First-principles data

We ran r²SCAN ΔSCF on r²SCAN+rVV10 geometries on a Si atom (in Cl2Si; bonded to 2 Cl, and to O and Si of the surface) of reacted SiCl2 (turned into Cl2HOSi (with OH from the slab, on Si)) on Si(100)-(2×1):H,OH with one of each on every dimer and all OH along the same edge of the row (θ = 0.85 nm⁻²) (remark: its lab check passed, but had no case like this; the surface is metastable, as it has a lower form; other products may be lower) and found that its E$_{B}$(Si 2p3/2) (adsorbate-free surface E$_{vac}$ = 0, calibrated to one experimental line) is 106.51 eV, its Si 2p3/2 BE shift from the substrate signal is 2.94 eV, its Si 2p3/2 core-level shift excluding final-state screening, relative to the same line of the substrate is 1.78 eV and its final-state term of ΔE$_{B}$(Si 2p3/2) relative to the substrate peak is 1.16 eV. When a surface Si atom (bonded to Si and 2 Ge, and to N of the adsorbate; 0.4 Å below the adsorbate-free surface's top heavy atom) beside intact adsorbed SiMe3(NMe2) on bare Si0.5Ge0.5(100), with buckled dimers (p(2×2)) (coverage 0.82 per nm²) is calculated with HSE06 ΔSCF on r²SCAN+rVV10 geometries (remark: its lab check passed, but had no case like this; one random arrangement of the alloy), the E$_{B}$(Si 2p3/2) (adsorbate-free surface E$_{vac}$ = 0, calibrated to one experimental line) is 104.97 eV and the Si 2p3/2 BE shift from the substrate signal is 0.74 eV. When a Si atom (bonded to 3 O and C) of intact adsorbed (3-aminopropyl)triethoxysilane on dehydrated amorphous SiO$_{2}$ surface exposing strained silicon atoms and bearing 1.4 free OH groups per square nanometer (θ = 0.69 nm⁻²) is calculated with HSE06 ΔSCF on r²SCAN+rVV10 geometries (remark: its lab check passed, but had no case like this; one small patch, and a learned potential made the glass; the surface is metastable, as it has a lower form), the E$_{B}$(Si 2p3/2) (adsorbate-free surface E$_{vac}$ = 0, calibrated to one experimental line) is 107.83 eV and the Si 2p3/2 BE shift from the substrate signal is -1.02 eV. When a Si atom (bonded to 3 H and N, and to O and Hf of the surface) of intact adsorbed trisilylamine on clean m-HfO$_{2}$(001) (θ = 0.95 nm⁻²) is calculated with PBEsol ΔSCF on r²SCAN+rVV10 geometries (remark: its lab check passed, but had no case like this; the surface is metastable, as it has a lower form; at best metastable, as a reacted form is lower; a bond of the surface opens), the E$_{B}$(Si 2p3/2) (adsorbate-free surface E$_{vac}$ = 0, calibrated to one experimental line) is 107.11 eV. We ran RPBE ΔSCF on r²SCAN+rVV10 geometries on a Si atom (in Cl3Si; bonded to 3 Cl, and to O of the surface) of the adsorbed product of the step Si2Cl6 → SiCl3* + SiCl3* (SiCl3 = trichlorosilyl) on Ru(0001) slab with an ordered (2×2) overlayer of O adatoms in threefold hcp positions (¼ monolayer) (θ = 0.99 nm⁻²) (remark: its lab check passed, but had no case like this; the product may have lower forms) and found that its Si 2p3/2 core-level binding energy (CLBE, Fermi-level reference, aligned to one measured peak) is 102.24 eV. We ran r²SCAN ΔSCF on r²SCAN+rVV10 geometries on a surface Si atom (bonded to 3 N, and to Cl of the adsorbate; 0.4 Å above the adsorbate-free surface's top heavy atom; Si-N 1.70 to 1.73 Å, Si-adsorbate Cl 2.04 Å) beside reacted SiCl4 (split into Cl2Si (on N) and 2 × Cl (on Si)) on bare (10-10) β-Si$_{3}$N$_{4}$ (θ = 0.76 nm⁻²) (remark: its lab check passed, but had no case like this; other products may be lower) and found that its E$_{B}$(Si 2p3/2) (adsorbate-free surface E$_{vac}$ = 0, calibrated to one experimental line) is 107.93 eV, its Si 2p3/2 BE shift from the substrate signal is 0.54 eV, its Si 2p3/2 core-level shift excluding final-state screening, relative to the same line of the substrate is 0.42 eV and its final-state term of ΔE$_{B}$(Si 2p3/2) relative to the substrate peak is 0.12 eV. We ran PBEsol ΔSCF on r²SCAN+rVV10 geometries on a Si atom (in C3H9Si; bonded to 3 C, and to O of the surface) of reacted SiMe3Cl (split into C3H9Si (on O) and Cl (on Zr)) on hydroxylated (001) surface of monoclinic ZrO$_{2}$ with 7.5 bridging OH groups per nm² (θ = 0.93 nm⁻²) (remark: its lab check passed, but had no case like this; other products may be lower) and found that its E$_{B}$(Si 2p3/2) (adsorbate-free surface E$_{vac}$ = 0, calibrated to one experimental line) is 105.69 eV. We ran PBEsol ΔSCF on r²SCAN+rVV10 geometries on a surface Si atom (bonded to 3 Co and 3 Si, and to Sn of the adsorbate; 0.1 Å below the adsorbate-free surface's top heavy atom) beside intact adsorbed SnCl4 on pristine CoSi$_{2}$(111) terminated by a complete Si–Co–Si triple layer (θ = 0.91 nm⁻²) (remark: its lab check passed, but had no case like this; partly dissociated, with a bond stretched by over 18%; at best metastable, as a reacted form is lower) and found that its Si 2p3/2 core-level binding energy (CLBE, Fermi-level reference, aligned to one measured peak) is 99.34 eV and its Si 2p3/2 BE shift from the substrate signal is -0.23 eV. When a Si atom (in SiH3; bonded to 3 H, and to Ge of the surface) of reacted SiH3Cl (split into SiH3 (on Ge) and Cl (on Ge)) on clean Ge(100)-p(2×2) surface with asymmetric dimers (θ = 0.78 nm⁻²) is calculated with PBEsol ΔSCF on r²SCAN+rVV10 geometries (remark: its lab check passed, but had no case like this; other products may be lower), the E$_{B}$(Si 2p3/2) (adsorbate-free surface E$_{vac}$ = 0, calibrated to one experimental line) is 104.84 eV. We ran PBEsol ΔSCF on r²SCAN+rVV10 geometries on a Si atom (bonded to 2 H and 2 N, and to Si and 2 Ti of the surface) of intact adsorbed SiH2(NHtBu)2 on bare C54-TiSi2(001) (coverage 0.64 per nm²) (remark: its lab check passed, but had no case like this; the thin slab distorts; the surface is metastable, as it has a lower form; at best metastable, as a reacted form is lower) and found that its Si 2p3/2 core-level binding energy (CLBE, Fermi-level reference, aligned to one measured peak) is 101.24 eV and its Si 2p3/2 BE shift from the substrate signal is 2.08 eV. We ran PBEsol ΔSCF on r²SCAN+rVV10 geometries on a Si atom (in SiH3; bonded to 3 H, and to 2 Ti of the surface) of the adsorbed product of the step SiH4 → SiH3* + H* on clean TiN(100) (θ = 0.86 nm⁻²) (remark: its lab check passed, but had no case like this; the program warned about the relaxation's electronic state; the product may have lower forms) and found that its Si 2p3/2 core-level binding energy (CLBE, Fermi-level reference, aligned to one measured peak) is 99.68 eV.